Calculated properties

Rb3CuMn2Br9 (P-3m1)
functional: r2SCAN+U+rVV10
4p-projected electron count per Br site in the occupied bands: 5.6
mean energy of the filled bromine 4p states measured from the Fermi level: -2.46 eV

BeHgS2 (I-42d)
functional: r2SCAN meta-GGA
electric field gradient Vzz at Be: -0.06 ×10²¹ V/m²
η of the EFG at Be: 0.00
magnitude of the Be quadrupole coupling constant: 0.077 MHz
highest Be NQR frequency: 0.038 MHz
electric field gradient Vzz at S: -3.00 ×10²¹ V/m²
η of the EFG at S: 0.21

U2BaCs2Se7 (I4/mmm)
functional: r2SCAN+rVV10
energy above the hull (EAH): 21 meV per atom
crystal binding energy relative to isolated atoms: 4.50 eV per atom
mass density: 5.65 g cm⁻³
formation energy per atom including spin-orbit coupling: -1.626 eV per atom

In3Zn4AgSr2 (P-4m2)
functional: r2SCAN meta-GGA
mean Sr Bader volume: 20.5 Å^3
mean Ag Bader volume: 24.8 Å^3
mean Zn Bader volume: 20.9 Å^3
mean In Bader volume: 27.9 Å^3

Y4TiO4Se4 (C2/m)
functional: r2SCAN meta-GGA
electron band mass: 0.59 m₀

MnAl (I41/amd)
functional: r2SCAN meta-GGA
CIELAB lightness: 77
CIE a*: 2
yellowness (b*): 3
C* value in CIELAB color space: 4

WTi2Si6 (C222)
functional: r2SCAN meta-GGA
interband part of Im ε(ω) at a photon energy of 3 eV: 19
interband part of Im ε(ω) at a photon energy of 5 eV: 23

BaSrMgSbP (Cmc21)
functional: r2SCAN+rVV10
electron effective mass along [100]: 0.18 m₀
conduction-band effective mass along c: 0.82 m₀
electron effective mass along b: 1.1 m₀

Nb2Se3 (C2/m)
functional: r2SCAN meta-GGA
niobium 4d density of states at the Fermi energy per eV per niobium atom: 0.70
selenium 4p density of states at the Fermi energy per eV per selenium atom: 0.13

C14H16CuN6S2 (Cmc21)
functional: r2SCAN+rVV10
elastic constant C11: 42.8 GPa
elastic constant C12: 7.0 GPa
elastic constant C13: 11.3 GPa
elastic constant C22: 18.7 GPa
elastic constant C23: 7.5 GPa
elastic constant C33: 16.6 GPa

ScLaTe2 (R-3m)
functional: r2SCAN+rVV10
interband part of Im ε(ω) at a photon energy of 3 eV: 3.9
interband part of Im ε(ω) at a photon energy of 5 eV: 8.5

C7H7NO6Zn (C2/c)
functional: r2SCAN+rVV10
magnitude of the Zn quadrupole coupling constant: 18.0 MHz
highest Zn NQR frequency: 5.01 MHz

Ti3Bi2Sm2O12 (I4/mmm)
functional: HSE06 hybrid DFT
remark: 4f levels left out
computed minimum vertical gap between the valence and conduction bands: 4.00 eV
computed Eg (with SOC): 3.66 eV
computed minimum direct band gap with spin-orbit coupling: 3.98 eV

ZrInCuS3 (P21/m)
functional: r2SCAN shifted to the HSE06 gap
computed onset–gap separation (E_onset − E_gap): 0.46 eV
direct absorption onset at α = 10 μm⁻¹: 2.60 eV
absorption coefficient at 589 nm from direct transitions: 4.6 per μm
limiting efficiency of a 0.5-micrometre-thick solar cell based on the direct absorption spectrum: 19.7 %

Rh3BaAs2 (C2/m)
functional: r2SCAN meta-GGA
electric field gradient Vzz at Ba: -9.23 ×10²¹ V/m²
η of the EFG at Ba: 0.18
magnitude of the Ba quadrupole coupling constant: 52.7 MHz
highest Ba NQR frequency: 26.5 MHz

In2Tl3NaCl6 (C2/m)
functional: r2SCAN+rVV10
electric field gradient Vzz at Na: 0.78 ×10²¹ V/m²
η of the EFG at Na: 0.18
magnitude of the Na quadrupole coupling constant: 1.97 MHz
highest Na NQR frequency: 0.991 MHz
electric field gradient Vzz at In: 2.73 ×10²¹ V/m²
η of the EFG at In: 0.45